Computed values

When kesterite Ag2ZnSnS4 is calculated with r2SCAN+D3(BJ)-ATM, the heat of formation is -0.55 eV per atom.
We ran PBEsol0 on tetragonal ordered Hf0.5Ti0.5O2 (space group No. 119) and found that its computed band gap Eg is 4.50 eV. Measurements on Hf0.5Ti0.5O2 (orthorhombic, Pbcn) find an optical gap of 3.42 eV (film, annealed, indirect allowed transition, XPS Hf:Ti 0.38:0.62, optical absorption).
We ran PBEsol on monoclinic KFeSe2 (space group No. 15) (-1% biaxial strain parallel to (001)) and found that its magnetization M is 0.00 μB/atom.
We ran PBE on VRe2As6 (space group P2/m) and found that its average volume per atom is 18.0 Å3/atom.
When monoclinic HfVO4 (space group No. 7) (+0.75% biaxial strain parallel to (010)) is calculated with PBEsol, the average volume per atom is 10.5 Å3/atom.
We ran r2SCAN+rVV10 on trigonal ordered GeS1.5Se0.5 (space group No. 156) and found that its average DOS within approximately ±0.4 eV of the Fermi level is 0.117 states/eV per atom.
When cubic KNbO3 is calculated with mBJ (remark: doubtful), the electron effective mass is 0.50 mₑ.
When tetragonal CoFe3 (space group No. 123) is calculated with PBEsol (remark: without LO-TO splitting), the highest Γ-point phonon frequency is 288 cm^-1.
We ran PET-OMat-S (machine-learned potential) on Ga2TeS (space group Ima2) (-1.5% biaxial strain in the (001) plane) and found that its average volume per atom is 26.8 Å3/atom.
When orthorhombic ordered Mg0.25Cd0.75S (space group No. 38) is calculated with SCAN (remark: doubtful: it includes the strain energy of another functional's geometry), the heat of formation is -1.02 eV per atom.
When hexagonal AlP (space group No. 186) (lattice fixed to that of AlAs) is calculated with PBEsol, the static dielectric constant is 11.5. When unstrained AlP (zincblende, F-43m) is measured, the static permittivity is 9.8.
We ran PBEsol on tetragonal LiFeP (space group No. 129) (under uniaxial strain of -1.5% in the [001] direction) and found that its lowest ω_opt(Γ) (< 0 if imaginary) is 250.0 cm^-1.
When rhombohedral ordered AlP0.5As0.5 (space group No. 160) (+4.5% biaxial strain parallel to (0001)) is calculated with LDA, the average volume per atom is 22.6 Å3/atom.
We ran PBEsol on tetragonal AgNaO (space group No. 123) (at 2.5 gigapascals) and found that its length of lattice vector a is 3.302 Å, its lattice parameter c is 4.043 Å, its D_calc is 5.533 g/cm³ and its average nearest-neighbor distance ⟨dNN⟩ is 2.126 Å.
We ran vdW-DF-cx on tetragonal Ag2Cd (space group No. 139) (+1.5% biaxial strain parallel to (001)) and found that its average volume per atom is 18.1 Å3/atom.
When Sn3Ge2SiN8 (space group Pm) (-1% biaxial strain in the (001) plane) is calculated with r²SCAN, the first-shell N bond distance (max.) is 2.085 Å and the lattice strain Δd/d0 of the (001) planes is 0.975 %.